CH3OH adsorbed on Ir(211) precovered with 1.6 (Cp) per nm², 1.82 nm² cell by rev-vdW-DF2 → closest O(ads)–Ir(surf) contact 2.26 Å, internal C-H bond length of the adsorbate 1.10 Å, internal C-O bond length of the adsorbate 1.45 Å, internal O-H bond length of the adsorbate 0.99 Å